Computed values

Calculations on ethylenediamine-assisted hydrolysis of the Si–C bond in the low-k organosilicate cluster model Si(OH)3–CH3 in aqueous solution (3 additional explicit water molecules, 1 M etchant, associative mechanism) with ωB97M-V/SMD//B3LYP-D4 (remark: this method missed its lab check) yield an electronic energy of the reactant complex relative to the isolated reactants of -52.5 kJ/mol, an electronic energy of TS1 (Si–O bond formation and H transfer) relative to the separated reactants of 1.9 kJ/mol, an electronic energy of the intermediate adduct with respect to the isolated reactants of -19.1 kJ/mol, an electronic energy of TS2 (Si-C bond cleavage and H transfer) relative to the separated reactants of 85.9 kJ/mol and a product complex (PC) electronic energy relative to infinitely separated reactants of -139.6 kJ/mol. Calculations on HF2⁻-mediated Ti–O bond breaking with NH4⁺ participation in the TiO2 model compound Ti(OH)3-OTi(OH)3 in water (3 more waters included explicitly, 1 mol dm⁻³ etchant with its components already associated, metal first takes up the new ligand) with ωB97M-V/SMD//B3LYP-D4 (remark: this method missed its lab check; includes the metal's uptake of water; the metal may hold too few waters; forms with a further bridge, which can be much lower, were left out) yield an electronic energy of the reactant complex relative to the isolated reactants of -64.0 kJ/mol, a relative electronic energy of TS1 (Ti–F bond forming, separated reactants = 0) of -57.3 kJ/mol, an Eel(INT1, bond intact, new non-water group on the metal) − Eel(separated reactants) of -107.4 kJ/mol, an electronic energy at the second saddle point (forming Ti···F bond) with the separated reactants taken as zero of -94.9 kJ/mol, a relative electronic energy of intermediate 2 with the bond uncleaved and a new ligand other than water at the metal center (separated reactants = 0) of -150.9 kJ/mol and a ΔEel of the Ti–O bond-breaking transition state TS3 vs. separated reactants of -91.8 kJ/mol. With ωB97M-V/SMD//B3LYP-D4, we obtain for the aqueous Si(CH3)(OH)2-NHSiH3 + HF reaction (Si–N cleavage, SiCN cluster model) (3 additional explicit water molecules, 1 M etchant, associative mechanism) (remark: this method missed its lab check) an electronic energy of the reactant complex relative to the isolated reactants of -38.8 kJ/mol, a relative electronic energy of TS1 (Si–F bond forming, separated reactants = 0) of -14.6 kJ/mol, an electronic energy of the intermediate adduct with respect to the isolated reactants of -71.6 kJ/mol, a relative electronic energy of TS2 (Si-N scission, separated reactants as zero) of -62.7 kJ/mol and a product complex (PC) electronic energy relative to infinitely separated reactants of -93.2 kJ/mol. Calculations on the aqueous cleavage of the Si-O bond of Si(CH3)-O at a corner of the cage Si4O6, whose other corners bear H (a cluster model of a low-k organosilicate) by water (direct mechanism in pure water, no adduct, 3 extra explicit H2O) with ωB97M-V/SMD//B3LYP-D4 (remark: this method missed its lab check) yield an electronic energy of the reactant complex relative to the isolated reactants of -23.8 kJ/mol, an electronic energy of the transition state relative to the separated reactants (Si-O forms, Si-O breaks and 4 H transfers) of 36.6 kJ/mol and a product complex (PC) electronic energy relative to infinitely separated reactants of -89.1 kJ/mol. With ωB97M-V/SMD//B3LYP-D4, we obtain for Si–O bond scission by HF in water for the SiH(OH)2–OSiH3 cluster model of hydrogen silsesquioxane (HSQ) (3 additional explicit water molecules, 1 M etchant, associative mechanism) (remark: this method missed its lab check) an electronic energy of the reactant complex relative to the isolated reactants of -37.7 kJ/mol, an electronic energy of TS1 (Si–F bond formation and H transfer) relative to the separated reactants of -4.8 kJ/mol, an electronic energy of formation of the first intermediate (adduct) from the isolated reactants of -30.0 kJ/mol, a ΔE(TS2, H transfer) relative to separated reactants of -20.1 kJ/mol, an electronic energy of the second intermediate (adduct) relative to the isolated reactants of -29.0 kJ/mol and a ΔEel of the Si–O bond-breaking transition state TS3 vs. separated reactants of -27.3 kJ/mol. With ωB97M-V/SMD//B3LYP-D4, we obtain for the cleavage of the Ge–Si bond by aqueous HF2⁻ in the GeH(SiH3)F-SiH3 cluster model of SiGe (3 additional explicit water molecules, 1 M etchant, associative mechanism) (remark: this method missed its lab check) an electronic energy of the reactant complex relative to the isolated reactants of -33.9 kJ/mol, a relative electronic energy of TS1 (Ge–F bond forming, separated reactants = 0) of -18.1 kJ/mol, an electronic energy of formation of the first intermediate (adduct) from the isolated reactants of -43.1 kJ/mol, an electronic energy ΔE of intermediate 2 (after bond scission, with a new group bound to the centre) referenced to the free reactants of 88.8 kJ/mol, an electronic energy of the third transition state relative to the separated reactants (Ge-F forms and 2 H transfers) of 90.5 kJ/mol and a product complex (PC) electronic energy relative to infinitely separated reactants of -67.7 kJ/mol. With ωB97M-V/SMD//B3LYP-D4, we obtain for the attack of H3PO4(aq) that breaks the Si–N bond of Si(NHSiH3)2(NH2)-NH2 (a cluster representing silicon nitride) (3 additional explicit water molecules, 1 M etchant, associative mechanism) (remark: this method missed its lab check) an electronic energy of the reactant complex relative to the isolated reactants of -76.5 kJ/mol, an electronic energy of TS1 (Si–O bond formation and H transfer) relative to the separated reactants of -64.0 kJ/mol, an electronic energy of the intermediate adduct with respect to the isolated reactants of -139.1 kJ/mol, a relative electronic energy of TS2 (Si-N scission, separated reactants as zero) of -110.9 kJ/mol and a product complex (PC) electronic energy relative to infinitely separated reactants of -202.7 kJ/mol. Calculations on the aqueous cleavage of the Si-Si bond of SiF-Si at a corner of a ten-atom cage cut from silicon and capped with H, as on a (111) face (a cluster model of silicon) by water (3 further explicit waters, in pure water, associative path) with ωB97M-V/SMD//B3LYP-D4 (remark: this method missed its lab check) yield an electronic energy of the reactant complex relative to the isolated reactants of -20.9 kJ/mol, a relative electronic energy of TS1 (Si–O bond forming, separated reactants = 0) of 32.5 kJ/mol, an electronic energy of the intermediate adduct with respect to the isolated reactants of 21.1 kJ/mol, an electronic energy of the second transition state relative to the separated reactants (Si-Si breaks and 2 H transfers) of 60.8 kJ/mol and a product complex (PC) electronic energy relative to infinitely separated reactants of -99.2 kJ/mol. Calculations on aqueous Si–N hydrolysis of the Si(NH2)3-NHSiH3 cluster model of SiN_x with water as the attacking species (+3 explicit H2O, pure H2O, associative) with ωB97M-V/SMD//B3LYP-D4 (remark: this method missed its lab check) yield an electronic energy of the reactant complex relative to the isolated reactants of -36.4 kJ/mol, a relative electronic energy of TS1 (Si–O bond forming, separated reactants = 0) of 29.5 kJ/mol, an electronic energy of formation of the first intermediate (adduct) from the isolated reactants of -72.6 kJ/mol, a ΔE(TS2, H transfer) relative to separated reactants of -12.0 kJ/mol, an electronic energy of the second intermediate (adduct) relative to the isolated reactants of -28.5 kJ/mol and an electronic energy of the third transition state (hydrogen transfer) with respect to the separated reactants of -23.0 kJ/mol. With ωB97M-V/SMD//B3LYP-D4, we obtain for the aqueous cleavage of the Ge-Si bond of Ge(SiH3)(OH)2-SiH3 (a cluster model of SiGe) by HF (3 further explicit waters, etchant at 1 mol/L, associative path) (remark: this method missed its lab check) an electronic energy of the reactant complex relative to the isolated reactants of -41.4 kJ/mol, an electronic energy of TS1 (Ge–F bond formation and 2 H transfers) relative to the separated reactants of -1.9 kJ/mol, an electronic energy of formation of the first intermediate (adduct) from the isolated reactants of -7.0 kJ/mol, a relative electronic energy of TS2 (Ge-Si scission, separated reactants as zero) of 92.0 kJ/mol, an electronic energy ΔE of intermediate 2 (after bond scission, with a new group bound to the centre) referenced to the free reactants of 91.3 kJ/mol and a ΔE‡ of TS3 for 2 H transfers, measured from the separated reactants of 100.4 kJ/mol. Calculations on the Ge–Ge bond-breaking reaction of F⁻ with Ge(SiH3)2(OH)-GeH3, a cluster model for SiGe, in water (3 extra explicit H2O, [etchant] = 1 M, direct route, no adduct) with ωB97M-V/SMD//B3LYP-D4 (remark: this method missed its lab check) yield an electronic energy of the reactant complex relative to the isolated reactants of -43.8 kJ/mol, an electronic energy of the reaction intermediate (bond broken, new group bound to the centre) relative to the isolated reactants of 41.1 kJ/mol, a ΔE(TS2, H transfer) relative to separated reactants of 87.0 kJ/mol and a product complex (PC) electronic energy relative to infinitely separated reactants of -21.6 kJ/mol. Calculations on scission of the Si–N bond in a corner Si(OH)-NH moiety of the Si4(NH)6 cage, a molecular model of silicon nitride with H substituents at the remaining corners, by HF in an aqueous medium (3 additional explicit water molecules, 1 M etchant, associative mechanism) with ωB97M-V/SMD//B3LYP-D4 (remark: this method missed its lab check) yield an electronic energy of the reactant complex relative to the isolated reactants of -71.8 kJ/mol, a relative electronic energy of TS1 (Si–F bond forming, separated reactants = 0) of -53.6 kJ/mol, an electronic energy of the intermediate adduct with respect to the isolated reactants of -109.7 kJ/mol, a relative electronic energy of TS2 (Si-N scission, separated reactants as zero) of -100.4 kJ/mol and a product complex (PC) electronic energy relative to infinitely separated reactants of -165.0 kJ/mol. With ωB97M-V/SMD//B3LYP-D4, we obtain for the aqueous oxidation of the Ge-Ge bond of GeH(GeH3)(OH)-GeH3 (a cluster model of germanium) by peracetic acid (3 further explicit waters, etchant at 1 mol/L, multistep oxidation) (remark: this method missed its lab check) an electronic energy of the reactant complex relative to the isolated reactants of -42.0 kJ/mol, an electronic energy of TS1 (Ge–O bond formation and 2 H transfers) relative to the separated reactants of 22.0 kJ/mol, an electronic energy of formation of the first intermediate (adduct) from the isolated reactants of 20.9 kJ/mol, an electronic energy of TS2 (2 H transfers) relative to the separated reactants of 21.6 kJ/mol, an electronic energy of the second intermediate (adduct) relative to the isolated reactants of -37.3 kJ/mol and a product complex (PC) electronic energy relative to infinitely separated reactants of -424.1 kJ/mol. With ωB97M-V/SMD//B3LYP-D4, we obtain for the aqueous In(OH)2(H2O)-PH2 + HCl reaction (In–P cleavage, InP cluster model) (3 more waters included explicitly, 1 mol dm⁻³ etchant with its components already associated, metal first takes up the new ligand) (remark: this method missed its lab check; includes the metal's uptake of water; the metal may hold too few waters) an electronic energy of the reactant complex relative to the isolated reactants of -120.7 kJ/mol, a relative electronic energy of TS1 (In–Cl bond forming, separated reactants = 0) of -109.4 kJ/mol, an Eel(INT1, bond intact, new non-water group on the metal) − Eel(separated reactants) of -136.7 kJ/mol, a ΔE(TS2, H transfer) relative to separated reactants of -36.8 kJ/mol, a relative electronic energy of intermediate 2 with the bond uncleaved and a new ligand other than water at the metal center (separated reactants = 0) of -100.9 kJ/mol and a ΔEel of the In–P bond-breaking transition state TS3 vs. separated reactants of -93.9 kJ/mol. With ωB97M-V/SMD//B3LYP-D4, we obtain for acidic Ge–Si hydrolysis (cluster: GeH2(SiH3)-SiH3, model for: SiGe, etchant: aq. H3O⁺) (3 extra explicit H2O, [etchant] = 1 M, direct route, no adduct) (remark: this method missed its lab check) an electronic energy of the reactant complex relative to the isolated reactants of -21.0 kJ/mol, an electronic energy of the transition state relative to the separated reactants (Ge-O forms, Ge-Si breaks and 2 H transfers) of 152.9 kJ/mol and a product complex (PC) electronic energy relative to infinitely separated reactants of -17.6 kJ/mol. With ωB97M-V/SMD//B3LYP-D4, we obtain for SiF3–CH3 + HF2⁻(aq) (Si–C cleavage, low-k SiCOH cluster model) (3 additional explicit water molecules, 1 M etchant, associative mechanism) (remark: this method missed its lab check) an electronic energy of the reactant complex relative to the isolated reactants of -19.2 kJ/mol, a relative electronic energy of TS1 (Si–F bond forming, separated reactants = 0) of -25.3 kJ/mol, an electronic energy of formation of the first intermediate (adduct) from the isolated reactants of -56.9 kJ/mol, an electronic energy of the second transition state relative to the separated reactants (Si-F forms and H transfer) of -31.3 kJ/mol, an electronic energy of the second intermediate (adduct) relative to the isolated reactants of -43.9 kJ/mol and an electronic energy of the third transition state relative to the separated reactants (Si-C breaks and 2 H transfers) of 45.4 kJ/mol. Calculations on aqueous-phase Hf–O bond breaking by the OH⁻ anion in hafnium silicate modeled by the HfF3-OSi(OH)3 cluster (3 additional explicit water molecules, 1 M etchant, hydrolysis) with ωB97M-V/SMD//B3LYP-D4 (remark: this method missed its lab check; includes the metal's uptake of water; the metal may hold too few waters; forms with a further bridge, which can be much lower, were left out) yield an electronic energy of the reactant complex relative to the isolated reactants of -229.3 kJ/mol and a product complex (PC) electronic energy relative to infinitely separated reactants of -207.0 kJ/mol. Calculations on the splitting of Si(OSiH3)2(OH)-OSiH3 (model cluster for SiO2) at its Si–O bond by aqueous HF with two etchant molecules taking part (associative route in 1 M pre-associated etchant with 3 extra explicit solvent waters) with ωB97M-V/SMD//B3LYP-D4 (remark: this method missed its lab check) yield an electronic energy of the reactant complex relative to the isolated reactants of -32.1 kJ/mol, a relative electronic energy of TS1 (Si–F bond forming, separated reactants = 0) of -14.3 kJ/mol, an electronic energy of formation of the first intermediate (adduct) from the isolated reactants of -28.4 kJ/mol, a ΔE(TS2, H transfer) relative to separated reactants of -23.5 kJ/mol, an electronic energy of the second intermediate (adduct) relative to the isolated reactants of -29.6 kJ/mol and a ΔEel of the Si–O bond-breaking transition state TS3 vs. separated reactants of -28.4 kJ/mol. Calculations on Si-Si bond cleavage by aqueous HF in the SiH2(OH)-Si(GeH3)3 cluster model of SiGe (3 additional explicit water molecules, 1 M etchant, associative mechanism) with ωB97M-V/SMD//B3LYP-D4 (remark: this method missed its lab check) yield an electronic energy of the reactant complex relative to the isolated reactants of -37.0 kJ/mol, an electronic energy of TS1 (Si–F bond formation and 2 H transfers) relative to the separated reactants of -10.4 kJ/mol, an electronic energy of formation of the first intermediate (adduct) from the isolated reactants of -17.1 kJ/mol, an E_elec of the Si–Si cleavage transition state TS2 relative to the sum of the isolated reactant energies of -2.0 kJ/mol, an electronic energy ΔE of intermediate 2 (after bond scission, with a new group bound to the centre) referenced to the free reactants of -10.6 kJ/mol and a ΔE‡ of TS3 for 2 H transfers, measured from the separated reactants of 3.3 kJ/mol. Calculations on the breaking of the silicon–silicon bond in Si(SiH3)(SnH3)(OH)-SiH3 (a molecular model of SiGeSn) by reaction with liquid water (direct mechanism in pure water, no adduct, 3 extra explicit H2O) with ωB97M-V/SMD//B3LYP-D4 (remark: this method missed its lab check) yield an electronic energy of the reactant complex relative to the isolated reactants of -35.3 kJ/mol, an electronic energy of the first transition state relative to the separated reactants (Si-O forms, Si-Si breaks and H transfer) of 68.2 kJ/mol, an electronic energy of the reaction intermediate (bond broken, new group bound to the centre) relative to the isolated reactants of 58.2 kJ/mol, an electronic energy of TS2 (2 H transfers) relative to the separated reactants of 62.3 kJ/mol and a product complex (PC) electronic energy relative to infinitely separated reactants of -115.6 kJ/mol. Calculations on Si–Ge bond oxidation by aqueous H2O2/HF in the SiH2(GeH3)-GeH3 cluster model of SiGe (one-step oxidation mechanism, with 3 additional explicit waters, etchant as a preformed complex at 1 M) with ωB97M-V/SMD//B3LYP-D4 (remark: this method missed its lab check) yield an electronic energy of the reactant complex relative to the isolated reactants of -22.3 kJ/mol, an electronic energy of the transition state relative to the separated reactants (Si-O forms, Ge-O forms, Si-Ge breaks, O-O breaks and 4 H transfers) of 93.4 kJ/mol and a product complex (PC) electronic energy relative to infinitely separated reactants of -455.3 kJ/mol. Calculations on the OH⁻-induced splitting of the Si–N bond of the water-solvated silicon nitride cluster Si(NH2)F2-NH2 (3 additional explicit water molecules, 1 M etchant, associative mechanism) with ωB97M-V/SMD//B3LYP-D4 (remark: this method missed its lab check) yield an electronic energy of the reactant complex relative to the isolated reactants of -27.5 kJ/mol, an electronic energy of TS1 (Si–O bond formation and H transfer) relative to the separated reactants of -17.3 kJ/mol, an electronic energy of formation of the first intermediate (adduct) from the isolated reactants of -122.2 kJ/mol, a ΔE(TS2, H transfer) relative to separated reactants of -89.4 kJ/mol, an electronic energy of the second intermediate (adduct) relative to the isolated reactants of -100.0 kJ/mol and a third-transition-state electronic energy ΔE measured from the isolated reactants (Si–N bond scission accompanied by H transfer) of -78.1 kJ/mol. With ωB97M-V/SMD//B3LYP-D4, we obtain for the rupture of the Si–N linkage of the Si(NH2)2-NH moiety in a ring-shaped silicon nitride model cluster, Si(NH2)2NH(SiH2NH), by the HF2⁻ ion in water (3 additional explicit water molecules, 1 M etchant, associative mechanism) (remark: this method missed its lab check) an electronic energy of the reactant complex relative to the isolated reactants of -38.7 kJ/mol, a relative electronic energy of TS1 (Si–F bond forming, separated reactants = 0) of -21.7 kJ/mol, an electronic energy of formation of the first intermediate (adduct) from the isolated reactants of -102.9 kJ/mol, an electronic energy of the second intermediate (adduct) relative to the isolated reactants of -117.5 kJ/mol, a relative electronic energy of TS2 (Si-N scission, separated reactants as zero) of -117.6 kJ/mol and a product complex (PC) electronic energy relative to infinitely separated reactants of -195.5 kJ/mol. Calculations on F⁻-induced Si–N bond scission in Si(NH2)(OH)2-NH2 (a cluster representing silicon nitride) in water (3 additional explicit water molecules, 1 M etchant, associative mechanism) with ωB97M-V/SMD//B3LYP-D4 (remark: this method missed its lab check) yield an electronic energy of the reactant complex relative to the isolated reactants of -58.4 kJ/mol, a relative electronic energy of TS1 (Si–F bond forming, separated reactants = 0) of -20.2 kJ/mol, an electronic energy of formation of the first intermediate (adduct) from the isolated reactants of -47.4 kJ/mol, a ΔE(TS2, H transfer) relative to separated reactants of -29.1 kJ/mol, an electronic energy of the second intermediate (adduct) relative to the isolated reactants of -49.6 kJ/mol and an electronic energy of the third transition state (hydrogen transfer) with respect to the separated reactants of -38.0 kJ/mol.